{"compound": "Al₃PSb₂", "space_group": "P3m1", "method": "HSE06", "computed smallest direct gap [eV]": 0.986}
{"compound": "ordered Mg₀.₂₅Cd₀.₇₅Se", "space_group": "R3m", "method": "r²SCAN", "density [g/cm³]": 4.987, "mean distance to the nearest neighbour [Å]": 2.624, "lattice constant a [Å]": 4.306, "lattice constant c [Å]": 42.14, "mean distance from the Se site to its 4 nearest neighbours [Å]": 2.636}